DFT results

Calculations on the (100) facet of CaPtGe [#44] (6.5 Å thin film) with r2SCAN+rVV10 yield a DOS near EF (about ±0.2 eV) of 0.427 states/eV per atom.

Calculations on the (11-20) surface of PtNi3 [R-3m] (3.9 Å film) with LDA yield a DOS near EF (about ±0.2 eV) of 1.999 states/eV per atom, a spin polarisation near the Fermi level of -72.95 % and a maximum site-projected spin moment of 0.840 Bohr magnetons.

With r2SCAN, we obtain for the (110) facet of MgHfZrZn [#99] (10.9 Å thin film) a DOS near EF (about ±0.2 eV) of 0.861 states/eV per atom.

Calculations on the (11-20) facet of YNi4ZnSn2 [#166] (4.2 Å thin film) with r2SCAN yield a DOS near EF (about ±0.2 eV) of 0.874 states/eV per atom.

With HSE06, we obtain for the (10-10) facet of ScCu3Ga2 [#194] (7.2 Å thin film) a DOS near EF (about ±0.2 eV) of 0.386 states/eV per atom.

Calculations on the (11-20) facet of Fe5Co [#164] (4.0 Å thin film) with PBEsol+SOC yield a DOS near EF (about ±0.2 eV) of 1.003 states/eV per atom, a maximum site-projected spin moment of 2.628 Bohr magnetons and a max. abs. orbital moment on a single atom of 0.072 Bohr magnetons.

Calculations on MoRu2 [C2/m] with r2SCAN yield a DOS near EF (about ±0.2 eV) of 0.789 states/eV per atom.

With HSE06, we obtain for the (10-10) surface of Fe5Sn [P-3m1] (10.6 Å film) a DOS near EF (about ±0.2 eV) of 0.312 states/eV per atom, a spin polarisation near the Fermi level of -11.29 % and a maximum site-projected spin moment of 3.068 Bohr magnetons.

Calculations on a (11-20) surface slab of Co2Ni7 (~8 Å slab cut parallel to {211} of the cubic parent structure, with Cu occupying the outermost Ni sites) with PBEsol yield a DOS near EF (about ±0.2 eV) of 1.239 states/eV per atom, a spin polarisation near the Fermi level of -71.05 % and a maximum site-projected spin moment of 1.781 Bohr magnetons.

Calculations on the (110) facet of Fe2Ni3Cu [#123] (5.3 Å thin film) with N12 yield a DOS near EF (about ±0.2 eV) of 1.044 states/eV per atom and a maximum site-projected spin moment of 2.808 Bohr magnetons.

Calculations on RuRh2Pt [#139] with HISS+SOC yield a DOS near EF (about ±0.2 eV) of 0.759 states/eV per atom and an avg. Fermi velocity vF of 5.412 10⁵ m/s.

Calculations on the (100) surface of LaSnSe [P4/nmm] (4.2 Å film) with BEEF-vdW (remark: doubtful) yield a DOS near EF (about ±0.2 eV) of 0.167 states/eV per atom.